- bare W(110) versus amorphous Si3N4 with 4.3 NH2 and 4.3 NH per nm², initial uptake of MoCl5 after the inhibitor acetic acid (100 Pa; a full layer wherever it stays), precursor at 10 Pa: transition-state theory on rev-vdW-DF2//r²SCAN+rVV10 (no better than guessing on published processes) (remark: this method missed its lab check on sticking probabilities; first steps on ideal surfaces, not a film's selectivity; one patch of a glass that a learned potential made; the slab has a lower form; this approach missed its lab check on selectivity; uptake on Si3N4 is rough; uptake on W(110) may be too low) log10 of the ratio of the uptake rate on W(110) to that on Si3N4 at 250 °C -16.3, log10 of the ratio of the uptake rate on W(110) to that on Si3N4 at 400 °C -12.6